DFT results

Within r2SCAN+rVV10, Y2GaP3 (No. 31) is found to have an average volume per atom of 22.1 Å^3/atom.
Within r²SCAN, KLaSi (Cmcm) is found to have an average volume per atom of 40.3 Å^3/atom.
Within r²SCAN, Ca3MgTcO6 (No. 167) is found to have an average volume per atom of 12.2 Å^3/atom.
Y2NiSnSe6 (P21/m) was studied in r2SCAN+rVV10, where its average volume per atom equals 23.2 Å^3/atom.
cobalt monocarbide (No. 194) was studied in r2SCAN+rVV10, where its average volume per atom equals 7.9 Å^3/atom.
Within r²SCAN, CsFeMoO5 (No. 62) is found to have an average volume per atom of 21.1 Å^3/atom.
Within r²SCAN, SrTiO (No. 13) is found to have an average volume per atom of 17.4 Å^3/atom.
Within r²SCAN, FeCuC (No. 2) is found to have an average volume per atom of 11.2 Å^3/atom.